DFT results

KMgSb in P4/nmm
functional: G0W0@r2SCAN (with r2SCAN's spin-orbit coupling added)
calculated direct QP gap (G₀W₀+SOC): 2.29 eV
calculated G0W0+SOC direct–fundamental gap difference: 0.01 eV

Ta3Ni4WTe4 in P2/m, (001) surface, no spin
functional: r2SCAN+rVV10
surface energy: 0.2 J/m^2

ZrSbAs in C2/m
functional: r2SCAN+rVV10
mean atomic volume: 22 Å^3/atom

CsFeMoO<sub>5</sub> in Pna2<sub>1</sub>
functional: r2SCAN
calculated density: 4.35 g cm⁻³
decomposition energy (negative if stable): 60 meV atom⁻¹
crystal binding energy relative to isolated atoms: 5.16 eV atom⁻¹

ZrV<sub>2</sub>O<sub>6</sub> in Pnma
functional: r2SCAN+U
mean atomic volume: 10 Å^3/atom

Tl₂BaGeTe₄ in P-42₁c
functional: r2SCAN
formation energy from the elements: -0.7 eV atom⁻¹

LiHgPb2 in R-3m
functional: r2SCAN
formation energy from the elements: -0.1 eV atom⁻¹

Ba2MgC6O6N6 in R-3
functional: r2SCAN
modulus of elasticity in shear: 35 GPa
Young's modulus E: 89 GPa

LuV<sub>2</sub>O<sub>6</sub> in P-1
functional: r2SCAN+U
modulus of elasticity in shear: 68 GPa
Young's modulus E: 168 GPa

MnFe<sub>2</sub>IrO<sub>6</sub> in C2/m
functional: r2SCAN+U
largest atom-resolved magnetic moment: 3.74 Bohr magnetons
μ<sub>0M</sub>: 0.00 T
magnitude of the spin polarisation P at the Fermi energy: 0.00 %

K<sub>2</sub>Mn<sub>3</sub>F<sub>9</sub> in Cmmm
functional: r2SCAN+U
largest atom-resolved magnetic moment: 4.01 Bohr magnetons
μ<sub>0M</sub>: 0.80 T
magnitude of the spin polarisation P at the Fermi energy: 100 %
energy advantage of parallel spin alignment over the best alternative arrangement: 14 meV per magnetic atom

BiGaTiS<sub>5</sub> in P3
functional: r2SCAN+rVV10
formation energy from the elements: -0.9 eV atom⁻¹

CuCoCr<sub>3</sub>Te<sub>6</sub> in P312
functional: r2SCAN
mean atomic volume: 23 Å^3/atom

Ta3Pt4C in P21/m
functional: r2SCAN
formation energy from the elements: -0.7 eV atom⁻¹

LaFeF<sub>6</sub> in P2<sub>1</sub>/m
functional: r2SCAN+U
largest atom-resolved magnetic moment: 4.05 Bohr magnetons
μ<sub>0M</sub>: 0.00 T
energy advantage of parallel spin alignment over the best alternative arrangement: -52.1 meV per magnetic atom

V<sub>4</sub>SiAs<sub>4</sub> in P4/mcc
functional: r2SCAN+rVV10
formation energy from the elements: -0.5 eV atom⁻¹